First-principles data

crystal; system; theory; remark; result
polar Pca2₁ phase of HfO2 with 6.25 cat.% Y and compensating vacancies on 1.56% of O sites; (111) film, -3% biaxial strain, Hf30Y2O63 SQS cell, homogeneous polarization switching with polar and spacer layers interchanged; r2SCAN+rVV10; not checked against measurements; "ferroelectric switching energy barrier 48.9 meV per formula unit; energy offset of the reversed-polarization state from the starting state, without dopant migration 18.5 meV per formula unit; ferroelectric polarization P_s along c, half of the total reversal 2P_s 54.6 μC/cm²; out-of-plane spontaneous polarization 32.9 μC/cm²"
In-La co-doped wurtzite AlN with 4.17% In and 4.17% La on the cation sites; zero pressure, single Al44In2La2N48 SQS realization, lowest switching path found with all atoms free to move independently, 48 f.u.; DFT (PBEsol); not checked against measurements; ferroelectric switching energy barrier 79.6 meV per formula unit
wurtzite ZnO with Sc on 8.33% of the cation sites and compensating vacancies on 4.17% of the cation sites; stress-free, one quasi-random Zn42Sc4O48 cell, lowest unconstrained path found for polarization reversal in 48 formula units; DFT (PBEsol); not checked against measurements; ferroelectric switching energy barrier 38.0 meV per formula unit
wurtzite GaN doped with 33.3% Gd on the cation sites; (0001)-oriented film at 0% biaxial strain, single Ga32Gd16N48 special quasirandom structure, lowest unconstrained polarization-switching path found for 48 formula units; r2SCAN+rVV10; not checked against measurements; ferroelectric switching energy barrier 49.7 meV per formula unit
Al-doped ferroelectric orthorhombic ZrO2 (Pca2_1) with 12.5% of the cations substituted, the dopants clustered on neighboring sites and charge-compensating vacancies on 3.12% of the O sites; unstressed, Zr28Al4O62 simulation cell, polarization switching of 32 f.u. along the lowest unconstrained path identified; r2SCAN+rVV10; not checked against measurements; ferroelectric switching energy barrier 28.9 meV per formula unit
wurtzite Al0.75Sc0.25N with Zn on 8.33% of the cation sites and Ti on 8.33% of the cation sites; stress-free, one quasi-random Al28Sc12Ti4Zn4N48 cell, uniform polarization reversal through the layered hexagonal structure; DFT (PBEsol); not checked against measurements; "ferroelectric switching energy barrier 49.9 meV per formula unit; energy offset of the reversed-polarization state from the starting state, without dopant migration 7.2 meV per formula unit; ferroelectric polarization P_s along c, half of the total reversal 2P_s 110.0 μC/cm²"
Zn-Si co-doped wurtzite AlN with 16.7% Zn and 16.7% Si on the cation sites; Al32Zn8Si8N48 SQS (one configuration), (0001) film strained biaxially by 0%, homogeneous +P to -P or reverse switching through the layered hexagonal structure; r2SCAN meta-GGA; not checked against measurements; "ferroelectric switching energy barrier 511.0 meV per formula unit; energy offset of the reversed-polarization state from the starting state, without dopant migration 0.1 meV per formula unit; ferroelectric polarization P_s along c, half of the total reversal 2P_s 137.7 μC/cm²"
polar Pca2₁ phase of ZrO2 with 6.25 cat.% Sr and 6.25 cat.% W; zero stress, single Zr28Sr2W2O64 SQS, homogeneous polarization switching via the tetragonal phase; HSE06 on r2SCAN+rVV10 geometries; "not checked against measurements; probably an upper bound"; ferroelectric switching energy barrier 8.3 meV per formula unit
polar Pca2₁ phase of ZrO2 with 6.25 cat.% Nd and compensating vacancies on 1.56% of O sites; (111)-oriented film at +2% epitaxial strain, biaxial, one Zr30Nd2O63 special quasirandom structure, uniform switching through the Pbcm phase, oxygen ions passing through the cation planes; DFT (PBEsol); not checked against measurements; "ferroelectric switching energy barrier 139.4 meV per formula unit; energy offset of the reversed-polarization state from the starting state, without dopant migration -1.7 meV per formula unit; ferroelectric polarization P_s along c, half of the total reversal 2P_s 70.4 μC/cm²"
polar Pca2₁ phase of ZrO2 with 6.25 cat.% Y and 3.12 cat.% Mo; zero pressure, single Zr29Y2MoO64 SQS realization, lowest switching path found with all atoms free to move independently, 32 f.u.; r2SCAN meta-GGA; not checked against measurements; ferroelectric switching energy barrier 18.4 meV per formula unit
Ti-doped polar orthorhombic Hf0.5Zr0.5O2 (Pca2₁) with Ti on 12.5% of cation sites; (001)-oriented film at -2% epitaxial strain, biaxial, one Hf14Zr14Ti4O64 special quasirandom structure, uniform switching through the Pbcm phase, oxygen ions passing through the cation planes; DFT (PBEsol); not checked against measurements; "ferroelectric switching energy barrier 103.5 meV per formula unit; energy offset of the reversed-polarization state from the starting state, without dopant migration 0.3 meV per formula unit; ferroelectric polarization P_s along c, half of the total reversal 2P_s 65.1 μC/cm²"
polar Pca2₁ phase of HfO2 with 6.25 cat.% Sc and 6.25 cat.% V; zero stress, single Hf28Sc2V2O64 SQS, homogeneous polarization switching via the tetragonal phase; DFT-LDA; "not checked against measurements; the tetragonal structure is distorted"; "ferroelectric switching energy barrier 44.1 meV per formula unit; energy offset of the reversed-polarization state from the starting state, without dopant migration 5.2 meV per formula unit; ferroelectric polarization P_s along c, half of the total reversal 2P_s 52.8 μC/cm²"
polar orthorhombic (Pca21) HfO2 with Al on 12.5% of the cation sites and compensating vacancies on 3.12% of the O sites; (111) film at -2% biaxial strain, one quasi-random Hf28Al4O62 cell, uniform polarization reversal through the tetragonal structure; HSE06 on r2SCAN+rVV10 geometries; "not checked against measurements; a more distorted form of the stress-free polar phase is lower; the path passes a structure below both polar states; the tetragonal structure is distorted"; ferroelectric switching energy barrier 7.4 meV per formula unit
wurtzite ZnO doped with 8.33% Cd on the cation sites; (0001)-oriented film at -1% biaxial strain, single Zn44Cd4O48 special quasirandom structure, lowest unconstrained polarization-switching path found for 48 formula units; r2SCAN+rVV10; not checked against measurements; ferroelectric switching energy barrier 68.5 meV per formula unit
polar orthorhombic (Pca21) HfO2 with Mg on 3.12% of the cation sites and compensating vacancies on 1.56% of the O sites; (001) film at +2% biaxial strain, one quasi-random Hf31MgO63 cell, lowest unconstrained path found for polarization reversal in 32 formula units; r2SCAN+rVV10; "not checked against measurements; the path passes a structure below both polar states; its saddle is one of uniform reversal"; ferroelectric switching energy barrier 17.4 meV per formula unit
Sr-Sn co-doped wurtzite AlN with 25% Sr and 25% Sn on the cation sites; zero pressure, single Al24Sr12Sn12N48 SQS realization, lowest switching path found with all atoms free to move independently, 48 f.u.; r2SCAN meta-GGA; not checked against measurements; ferroelectric switching energy barrier 39.2 meV per formula unit
polar Pca2₁ phase of Hf0.5Zr0.5O2 with 6.25 cat.% Ca and compensating vacancies on 3.12% of O sites; (001)-oriented film at +2% epitaxial strain, biaxial, one Hf15Zr15Ca2O62 special quasirandom structure, uniform switching through the Pbcm phase, oxygen ions passing through the cation planes; HSE06 on r2SCAN+rVV10 geometries; not checked against measurements; ferroelectric switching energy barrier 174.4 meV per formula unit
wurtzite Al0.67Sc0.33N with Ti on 8.33% of the cation sites and C on 8.33% of the anion sites; stress-free, one quasi-random Al28Sc16Ti4C4N44 cell, lowest unconstrained path found for polarization reversal in 48 formula units; HSE06 on r2SCAN+rVV10 geometries; not checked against measurements; ferroelectric switching energy barrier 57.1 meV per formula unit
polar Pca2₁ phase of Hf0.5Zr0.5O2 with 6.25 cat.% Sr and compensating vacancies on 3.12% of O sites; (001) film, -2% biaxial strain, Hf15Zr15Sr2O62 SQS cell, homogeneous polarization switching with polar and spacer layers interchanged; r2SCAN meta-GGA; not checked against measurements; "ferroelectric switching energy barrier 69.8 meV per formula unit; energy offset of the reversed-polarization state from the starting state, without dopant migration 66.4 meV per formula unit; ferroelectric polarization P_s along c, half of the total reversal 2P_s 49.8 μC/cm²"
Sr-Zr co-doped wurtzite AlN with 25% Sr and 25% Zr on the cation sites; zero pressure, single Al24Sr12Zr12N48 SQS realization, lowest switching path found with all atoms free to move independently, 48 f.u.; HSE06 on r2SCAN+rVV10 geometries; "not checked against measurements; the path passes a structure below both polar states"; ferroelectric switching energy barrier 11.6 meV per formula unit
polar orthorhombic (Pca21) Hf0.5Zr0.5O2 with Al on 6.25% of the cation sites and Ta on 6.25% of the cation sites; (001) film at 0% biaxial strain, one quasi-random Hf14Zr14Al2Ta2O64 cell, lowest unconstrained path found for polarization reversal in 32 formula units; DFT-LDA; not checked against measurements; ferroelectric switching energy barrier 37.8 meV per formula unit
polar Pca2₁ phase of HfO2 with 6.25 cat.% Sc and compensating vacancies on 1.56% of O sites; (111) film, -3% biaxial strain, Hf30Sc2O63 SQS cell, homogeneous polarization switching with polar and spacer layers interchanged; r2SCAN+rVV10; not checked against measurements; "ferroelectric switching energy barrier 53.9 meV per formula unit; energy offset of the reversed-polarization state from the starting state, without dopant migration 17.3 meV per formula unit; ferroelectric polarization P_s along c, half of the total reversal 2P_s 56.5 μC/cm²; out-of-plane spontaneous polarization 34.0 μC/cm²"
Ce-doped polar orthorhombic HfO2 (Pca2₁) with Ce on 12.5% of cation sites; (001) film, -2% biaxial strain, Hf28Ce4O64 SQS cell, homogeneous polarization switching with polar and spacer layers interchanged; DFT-LDA; not checked against measurements; "ferroelectric switching energy barrier 45.7 meV per formula unit; energy offset of the reversed-polarization state from the starting state, without dopant migration 8.3 meV per formula unit; ferroelectric polarization P_s along c, half of the total reversal 2P_s 54.6 μC/cm²"
polar orthorhombic (Pca21) HfO2 with Mg on 3.12% of the cation sites and Ta on 6.25% of the cation sites; stress-free, one quasi-random Hf29Ta2MgO64 cell, uniform polarization reversal with oxygen crossing the cation planes, through Pbcm; r2SCAN meta-GGA; not checked against measurements; "ferroelectric switching energy barrier 176.3 meV per formula unit; energy offset of the reversed-polarization state from the starting state, without dopant migration -1.4 meV per formula unit; ferroelectric polarization P_s along c, half of the total reversal 2P_s 70.1 μC/cm²"